1. C₆GeSi₅ (space group P3m1, trigonal): r2SCAN+rVV10 shear modulus G 195 GPa, Young's modulus E 453 GPa
2. Al₄Fe₃N₅ (space group C222, orthorhombic): r2SCAN maximum local magnetic moment 2.86 μB, volume magnetization μ_0M 0.00 T, Fermi-level spin polarization magnitude 0.00 %, energy of the lowest non-ferromagnetic order relative to the ferromagnetic state -17 meV per magnetic atom
3. CaCu₂O₄ (space group I4₁/a, tetragonal): r2SCAN position of the hole polaron level relative to the valence band edge 0.26 eV, self-trapping energy of the hole polaron 0.03 eV
4. BrCl₃GeMgSeZn (space group P3m1, trigonal): r2SCAN energy above the convex hull of competing phases 44 meV per atom
5. GaITe (space group Pnma, orthorhombic): r2SCAN+D4 bulk modulus B 17 GPa
6. O₆WZn₃ (space group C2/c, monoclinic): r2SCAN+rVV10 magnetic moment per atom 0.00 μB/atom
7. AlTe (aluminum monotelluride) (space group P3̄m1, trigonal), (0001) slab: r2SCAN+rVV10 VBM depth below vacuum 5.13 eV
8. La₂NaO₆Ta (space group P2₁/c, monoclinic): HSE06 volume 13.9 A^3/atom
9. Be₂Te₃Zn (space group Cc, monoclinic): HSE06 volume 24.4 A^3/atom
10. MgAl2Si10O24 (space group P1): r2SCAN shear modulus G 24 GPa, Young's modulus E 58 GPa
11. Ce₁₆Cu₂O₄₀Zr₃ (space group P4̄, tetragonal): r2SCAN calculated bandgap 1.18 eV
12. BaZnO₂ (barium zincate) (space group P3₁21, trigonal): HSE06 calculated smallest direct band-gap energy E_g,dir 4.00 eV, volumetric mass density 5.79 g/cm3, energy above the convex hull of competing phases -16 meV per atom
13. Al₂MgNi (space group P4/mmm, tetragonal): r2SCAN bulk modulus B 92 GPa
14. Y2Au (space group Pnma), (001) surface: r2SCAN work function φ 2.83 eV
15. Ge₇P₆Zn₃ (space group I4̄3m, cubic): r2SCAN mean specific surface energy of the Wulff polyhedron 0.98 J m⁻², particle flatness (Wulff model) 1, elongation of the equilibrium morphology 1, equilibrium morphology sphericity 0.97, ΔE_f (5 nm particle) -0.054 eV per atom
16. FNa₃Te (space group Pm3̄m, cubic), (110) slab: DD-RSH-CAM, with the vacuum from r2SCAN ionisation energy (DD-RSH-CAM) 3.98 eV, EA (DD-RSH-CAM) -0.34 eV
17. FeSe₁₆W₇ (space group P6̄m2, hexagonal), (0001) slab: r2SCAN surface energy σ 0.04 J m⁻²
18. Cu₈Li₂Sn₃ (space group P3̄m1, trigonal): r2SCAN+rVV10 magnetic moment per atom 0.00 μB/atom
19. BaSrTi2O6 (space group Fm-3m): r2SCAN ΔH_f -3.42 eV per atom
20. GaSbO₄ (gallium antimonate) (space group I4₁md, tetragonal): r2SCAN calculated smallest direct band-gap energy E_g,dir 1.73 eV
21. H₃Mo₁₆Ta₂Te₂₄ (space group P1̄, triclinic), (001) slab: r2SCAN work function φ 5.01 eV
22. Nb3Te4 (space group P63/m), (10-10) surface: r2SCAN surface energy σ 0.49 J m⁻²
23. Hf₂N₃Y (space group P3̄m1, trigonal): r2SCAN energy above the convex hull of competing phases 18 meV per atom
24. HLi₁₁N₄ (space group P6₃mc, hexagonal), (101̄0) slab: r2SCAN surface energy σ 0.59 J m⁻²